Simulation summary

Calculations on monoclinic B4 C2 Hg1 Si2 Zn1 (Pm) with PET-MAD-S 1.6 (machine-learned potential) (remark: doubtful: the cell and its end members may not have kept one structure) yield an energy of mixing from HgB2CSi and ZnB2CSi in the Pmn21 structure of 2.976 meV/atom.